We ran RPBE on the (11-21) facet of CePt2B (space group P6_222, hexagonal) and found that its RPBE-calculated hydrogen adsorption energy ΔE_H* is -0.45 eV.
When AgBiF4 (space group I41/amd) is calculated with an optimally tuned hybrid (PBE-based), the tuned short-range Hartree–Fock exchange fraction is 47.9 % and the position variance ⟨r²⟩ − ⟨r⟩² of the tuning Wannier function is 1.67 Å².